[TiO(C$_{2}$H$_{6}$O$_{7}$P$_{2}$)(H$_{2}$O)$_{3}$](aq), distorted octahedral, singlet, ligand bound by 2 phosphoryl O, protonated at alcohol O and phosphoryl O ×2; ligand, in any protonation state: 1-hydroxyethane-1,1-diphosphonate by B3LYP-D4/C-PCM with no outer waters -> shortest bond length from Ti to the ligand's phosphoryl O 1.965 Å, longest bond length from Ti to the ligand's phosphoryl O 1.989 Å, bond length R(Ti–O$_{oxo}$) 1.636 Å, distance from Ti to the nearest coordinated water oxygen 2.112 Å, longest Ti–water bond distance 2.366 Å